Simulation summary

BaRhSnGe2 (space group I4mm), on the lattice of BaNiSnGe2
functional: r2SCAN
average nearest-neighbor distance ⟨dNN⟩: 2.698 Å
mean Rh-site bond distance (CN = 5): 2.512 Å

Ba4Cu2AsP (space group P2/m), lattice parameters set to Ba4Au2AsP values
functional: r2SCAN
average nearest-neighbor distance ⟨dNN⟩: 3.276 Å
mean Cu-site bond distance (CN = 6): 3.473 Å

cesium gallium sulfide (CsGaS2) (space group C2), lattice parameters set to CsGaSe2 values
functional: r2SCAN
average nearest-neighbor distance ⟨dNN⟩: 2.658 Å
mean S-site bond distance (CN = 2): 2.314 Å

Ni-Cu-Sn compound NiCu2Sn4 (space group C2/m), under uniaxial strain of +2% in the [001] direction, other dimensions fixed
functional: r2SCAN
average nearest-neighbor distance ⟨dNN⟩: 2.601 Å
min. Ni–1NN distance: 2.556 Å
longest Ni–neighbour distance in the first coordination sphere: 2.832 Å

Cs2KPdCl5F (space group Cm), lattice parameters set to Rb2KPdCl5F values
functional: r2SCAN
average nearest-neighbor distance ⟨dNN⟩: 2.491 Å
first-shell ⟨d⟩ at the Cs site: 3.176 Å

scandium copper sulfide (ScCu5S) (space group P4/mmm), lattice parameters set to ScPd5S values
functional: PBEsol
average nearest-neighbor distance ⟨dNN⟩: 2.563 Å
first-shell ⟨d⟩ at the Cu site: 2.651 Å

VWSi2C4 (space group P3m1), lattice parameters set to NbWSi2C4 values
functional: r2SCAN
average nearest-neighbor distance ⟨dNN⟩: 1.944 Å
mean V-site bond distance (CN = 4): 1.979 Å

calcium lanthanum tantalum oxide (Ca2LaTaO6) (space group C2/m), shear strain of +2.25% between the [100] and [010] directions
functional: r2SCAN
average nearest-neighbor distance ⟨dNN⟩: 2.100 Å
min. Ca–1NN distance: 2.336 Å
longest Ca–neighbour distance in the first coordination sphere: 2.447 Å

Sr-Ir-Cu-Zn compound SrIrCuZn (space group R3m), under uniaxial strain of -1.5% in the [1-100] direction, other dimensions fixed
functional: r2SCAN
average nearest-neighbor distance ⟨dNN⟩: 2.587 Å
min. Sr–1NN distance: 2.909 Å
longest Sr–neighbour distance in the first coordination sphere: 3.735 Å

SnGe2Si5 (space group P-42m), under uniaxial strain of +2% in the [001] direction, other dimensions fixed
functional: r2SCAN
average nearest-neighbor distance ⟨dNN⟩: 2.430 Å
min. Sn–1NN distance: 2.551 Å
longest Sn–neighbour distance in the first coordination sphere: 2.551 Å

lithium vanadium osmium germanide (LiVOsGe) (space group F-43m), lattice parameters set to LiVOsSi values
functional: r2SCAN
average nearest-neighbor distance ⟨dNN⟩: 2.534 Å
mean Ge-site bond distance (CN = 8): 2.534 Å

In3GaSe3S (space group Cm), +1.5% uniaxial strain along [001], other dimensions held
functional: r2SCAN+D3(BJ)
average nearest-neighbor distance ⟨dNN⟩: 2.537 Å
min. Se–1NN distance: 2.467 Å
longest Se–neighbour distance in the first coordination sphere: 2.669 Å

SnSi2Ge3 (space group I-4m2), under uniaxial strain of +2% in the [001] direction, other dimensions fixed
functional: r2SCAN
average nearest-neighbor distance ⟨dNN⟩: 2.470 Å
min. Ge–1NN distance: 2.439 Å
longest Ge–neighbour distance in the first coordination sphere: 2.614 Å

MgLa2GeO6 (space group R-3), under uniaxial strain of +3% in the [11-20] direction, other dimensions fixed
functional: r2SCAN
average nearest-neighbor distance ⟨dNN⟩: 2.031 Å
min. O–1NN distance: 1.899 Å
longest O–neighbour distance in the first coordination sphere: 2.094 Å

potassium sodium thallium iodide (KNaTl2I4) (space group P2/m), under uniaxial strain of +3% in the [100] direction, other dimensions fixed
functional: r2SCAN
average nearest-neighbor distance ⟨dNN⟩: 3.443 Å
min. Na–1NN distance: 3.369 Å
longest Na–neighbour distance in the first coordination sphere: 3.427 Å

Ag2TeI4 (space group I4/m), under biaxial strain of +1.6% in the (100) plane, other dimensions fixed
functional: HSE06
average nearest-neighbor distance ⟨dNN⟩: 2.900 Å
min. Ag–1NN distance: 2.888 Å
longest Ag–neighbour distance in the first coordination sphere: 2.889 Å

barium ruthenium oxide (BaRu2O6) (space group P-31m), lattice parameters set to CaRu2O6 values
functional: r2SCAN
average nearest-neighbor distance ⟨dNN⟩: 1.967 Å
mean Ba-site bond distance (CN = 6): 2.505 Å

HfSn2Se5Te (space group Cm), lattice parameters set to HfPt2Se5Te values
functional: r2SCAN+rVV10
average nearest-neighbor distance ⟨dNN⟩: 2.666 Å
mean Sn-site bond distance (CN = 6): 2.701 Å

KSr2O6I (space group R-3), +1.5% biaxial strain in the (11-20) plane, other dimensions held
functional: r2SCAN
average nearest-neighbor distance ⟨dNN⟩: 2.084 Å
min. K–1NN distance: 2.604 Å
longest K–neighbour distance in the first coordination sphere: 2.634 Å

HfCo2Ga (space group Fm-3m), -3% uniaxial strain along [111], other dimensions held
functional: r2SCAN
average nearest-neighbor distance ⟨dNN⟩: 2.508 Å
min. Co–1NN distance: 2.501 Å
longest Co–neighbour distance in the first coordination sphere: 2.588 Å

InSbO4 (space group Cmcm), on the lattice of InAsO4
functional: HSE06
average nearest-neighbor distance ⟨dNN⟩: 1.893 Å
mean Sb-site bond distance (CN = 4): 1.860 Å

Si7C (space group P-4m2), under biaxial strain of +1% in the (001) plane, other dimensions fixed
functional: r2SCAN
average nearest-neighbor distance ⟨dNN⟩: 2.233 Å
min. Si–1NN distance: 2.094 Å
longest Si–neighbour distance in the first coordination sphere: 2.320 Å

Ba-Cu-Zn compound Ba4CuZn (space group P4/mmm), lattice parameters set to Ba4AgZn values
functional: r2SCAN
average nearest-neighbor distance ⟨dNN⟩: 3.489 Å
mean Cu-site bond distance (CN = 8): 3.468 Å

9R-barium ruthenate (space group R-3m), under uniaxial strain of +1.6% in the [0001] direction, other dimensions fixed
functional: r2SCAN
average nearest-neighbor distance ⟨dNN⟩: 2.172 Å
min. Ru–1NN distance: 1.991 Å
longest Ru–neighbour distance in the first coordination sphere: 2.007 Å

Be-Ti compound Be5Ti (space group P6/mmm), lattice parameters set to Be5Hf values
functional: r2SCAN
average nearest-neighbor distance ⟨dNN⟩: 2.232 Å
mean Ti-site bond distance (CN = 18): 2.762 Å

LiTaN2 (space group I-42d), on the lattice of LiVN2
functional: r2SCAN
average nearest-neighbor distance ⟨dNN⟩: 1.927 Å
mean Ta-site bond distance (CN = 4): 1.908 Å

ScInGa2N4 (space group I-4), on the lattice of YInGa2N4
functional: r2SCAN
average nearest-neighbor distance ⟨dNN⟩: 2.042 Å
mean Sc-site bond distance (CN = 4): 2.134 Å

In2TiF6 (space group C2/m), +1.5% shear strain between [001] and [010]
functional: PBEsol
average nearest-neighbor distance ⟨dNN⟩: 2.014 Å
min. Ti–1NN distance: 1.865 Å
longest Ti–neighbour distance in the first coordination sphere: 1.905 Å

potassium thorium bromide (K2ThBr6) (space group P-31m), under uniaxial strain of +2% in the [11-20] direction, other dimensions fixed
functional: r2SCAN+D3(BJ)
average nearest-neighbor distance ⟨dNN⟩: 2.950 Å
min. K–1NN distance: 3.282 Å
longest K–neighbour distance in the first coordination sphere: 3.310 Å

HfVN2 (space group P-6), on the lattice of NbVN2
functional: PBEsol
average nearest-neighbor distance ⟨dNN⟩: 2.093 Å
mean Hf-site bond distance (CN = 6): 2.186 Å

GaAlNP (space group P3m1), under uniaxial strain of +4.5% in the [0001] direction, other dimensions fixed
functional: r2SCAN
average nearest-neighbor distance ⟨dNN⟩: 2.067 Å
min. P–1NN distance: 2.291 Å
longest P–neighbour distance in the first coordination sphere: 2.428 Å

Mo-Co-Rh-Pb compound MoCoRh5Pb (space group Pmmm), lattice parameters set to MoCoRh5Ga values
functional: r2SCAN
average nearest-neighbor distance ⟨dNN⟩: 2.596 Å
mean Pb-site bond distance (CN = 12): 2.706 Å